Calculated properties

evGW0@PBEsol gives monoclinic Ge2H12B2N2 (P2_1/c) a theoretical min. direct gap of 6.440 eV.
LDA gives Cd3HgS4 (R3m) (+3% biaxial strain in the (11-20) plane) (remark: doubtful: the gap is so narrow that the bands may be crossed or inverted) a theoretical min. direct gap of 0.067 eV.
HLE17 gives Pb3SnS4 (Pmn21) a theoretical min. direct gap of 1.620 eV.
HSE06 predicts that triclinic Mg2CdAs2O8 (P-1) (same cell size and shape as Mg2CuAs2O8) has a theoretical min. direct gap of 4.657 eV.
Experiment gives unstrained SrCu2O2 (I41/amd) a band gap of 3.3 eV (298 K). WC predicts that SrCu2O2 (I41/amd) (+0.5% biaxial strain in the (110) plane) has a theoretical min. direct gap of 1.762 eV.
HSE06 predicts that orthorhombic Si2CN4 (Aea2) (-4.5% (010) biaxial strain) has a theoretical min. direct gap of 5.747 eV, a strain energy of 31.87 meV per atom and an average in-plane normal stress (+ tensile, − compressive) of -8.807 GPa.
optB88-vdW gives C10H4F3NO2S (P21/c) (at 2 GPa) a theoretical min. direct gap of 2.653 eV.
SCAN0 predicts that hexagonal TlPbGeO3F (P-6m2) (under 10 GPa) has a theoretical min. direct gap of 4.639 eV.
HSE06 predicts that NaClF (I4/mmm) (-1.6% biaxial strain in the (110) plane) (remark: doubtful: the cell may not be fully relaxed) has a theoretical min. direct gap of 3.902 eV.
r²SCAN+D3(BJ) gives trigonal SnZnTe2 (P3m1) a theoretical min. direct gap of 0.565 eV.
HSE06 gives LuGa2Al4P7 (Imm2) (at 1 GPa) a theoretical min. direct gap of 1.986 eV.
GW (G0W0 from r²SCAN) predicts that monoclinic Ag2ZnSiSSe3 (Cm) (-2.4% (001) biaxial strain) has a theoretical min. direct gap of 2.004 eV.
HSE12s+SOC predicts that triclinic C18H4Cl4As4S4 (P-1) (ε_[001] = +3%, uniaxial) has a theoretical min. direct gap of 1.524 eV.
HSE03 predicts that trigonal NaPbLaBr6 (P3) has a theoretical min. direct gap of 4.387 eV.
HSE12 gives trigonal Cr2S3Se (P3m1) (+0.5% (0001) biaxial strain) a theoretical min. direct gap of 0.853 eV.
PBEsol+D3(BJ) gives rhombohedral CS14 (R-3m) a theoretical min. direct gap of 2.560 eV.
HSE06+D3(BJ) gives GaSeF (C2/m) a theoretical min. direct gap of 3.112 eV.
PBEsol0 gives Sr3GeO (Pnma) (+1.2% uniaxial strain along [010]) (remark: doubtful: the k-mesh, or the interpolation on it, may be too coarse) a theoretical min. direct gap of 1.389 eV.
HSE12 predicts that orthorhombic KAgO2 (Pmmm) has a theoretical min. direct gap of 3.333 eV.
r²SCANh gives Cu2TiSe2Te (Imm2) a theoretical min. direct gap of 1.370 eV.
HSE06 predicts that gamma-Y2Si2O7 has a theoretical min. direct gap of 6.807 eV.
GW (G0W0 from r²SCAN) predicts that orthorhombic NOCl (Pnma) has a theoretical min. direct gap of 3.105 eV.
HSE06+D3(BJ) gives monoclinic C4H10Se (P2_1) (under 4 GPa) a theoretical min. direct gap of 4.425 eV and a directionally averaged hole effective mass (harmonic mean) of 2.841 mₑ.
r²SCAN+rVV10 gives monoclinic TlHCl2 (P2_1/m) (remark: doubtful: it relaxed to a cell whose proportions differ from the given one's by over 8%) a theoretical min. direct gap of 3.848 eV.
PBEsol+D3(BJ) predicts that C14H4S12 (P-1) (at 2 GPa) has a theoretical min. direct gap of 0.731 eV.
CAM-B3LYP gives monoclinic Sr3WO6 (C2/m) a theoretical min. direct gap of 7.712 eV and a median energy of optical excitations of 13.22 eV.
HSE06 gives trigonal Hg3Zn5S6Se2 (P3m1) a theoretical min. direct gap of 0.763 eV.
When unstrained AlAs (zinc blende, F-43m) is measured, the smallest direct gap is 3.03 eV (300 K). HSE06@PBE predicts that AlAs (-2% (001) biaxial strain) has a theoretical min. direct gap of 2.868 eV.
LDA gives orthorhombic O (Cmcm) a theoretical min. direct gap of 1.329 eV.
PBEsol gives rosiaite-type SrSb2O6 a theoretical min. direct gap of 3.237 eV.
HSE06 predicts that In2Al5P3As4 (R3m) (at 4 GPa) has a theoretical min. direct gap of 2.085 eV.
HSE06@PBE gives orthorhombic GeClI (Pnma) (same cell size and shape as SnClI) a theoretical min. direct gap of 2.960 eV.